Computed values

Rh3V2O10 in P2_1/c by PBEsol+DMFT at 600 K, paramagnetic (remark: with its metals' d counts shifted unequally) => m*/m_band (DMFT) 1.26, DMFT Sommerfeld coefficient per mole of formula units 26.8 mJ/(mol K²)
Ni3Pd5Te in C2/m by r²SCAN => formation enthalpy -0.08 eV/atom
bismuth diselenide (BiSe2) in C2/m by r2SCAN+rVV10 => calculated bandgap 1.11 eV
In10SnS14 in Pm by r2SCAN+rVV10 => density 4.89 g/cm^3, decomposition energy (negative if stable) 16 meV per atom, cohesive energy of the solid 3.64 eV/atom [measured: In5Sn0.5S7 (alloy, monoclinic): density 4.88 g/cm³ (X-ray)]